Calculated properties

crystal & case & functional & remark & result \\
\hline
aqueous cleavage of the Ti-N bond of Ti(OOH)(OH)2-NHTi(OH)3 (a cluster model of titanium nitride in peroxide) by water & pure-water hydrolysis, 3 explicit water molecules added & ωB97M-V/SMD//B3LYP-D4 & this method missed its lab check; includes the metal's uptake of water; the metal may hold too few waters; forms with a further bridge, which can be much lower, were left out & Gibbs energy of the reactant complex relative to the separated reactants (25 °C) -14.6 kJ/mol; Gibbs energy of the transition state relative to the separated reactants (Ti-O forms, Ti-N breaks and H transfer, 25 °C) 8.6 kJ/mol; Gibbs energy of the product complex relative to the separated reactants (25 °C) -76.4 kJ/mol \\
the aqueous cleavage of the Si-O bond of Si(NHSiH3)(OSiH3)(OH)-OSiH3 (a cluster model of silicon oxynitride) by HF with H3O⁺ & 3 further explicit waters, etchant at 1 mol/L, its parts already together, associative path & LC-ωPBE-D3(BJ)/SMD//B3LYP-D4 & this method missed its lab check & Gibbs energy of the reactant complex relative to the separated reactants (25 °C) 16.8 kJ/mol; Gibbs energy of the first transition state relative to the separated reactants (Si-F forms and H transfer, 25 °C) 34.3 kJ/mol; Gibbs energy of the intermediate relative to the separated reactants (adduct, 25 °C) -4.1 kJ/mol; Gibbs energy of the second transition state relative to the separated reactants (Si-O breaks and H transfer, 25 °C) 37.4 kJ/mol; Gibbs energy of the product complex relative to the separated reactants (25 °C) 17.0 kJ/mol \\